Simulation summary

Crystal  Space group  Method  Theoretical band gap [eV]
trigonal Ga3InAsSb3  P3m1  HSE06  0.00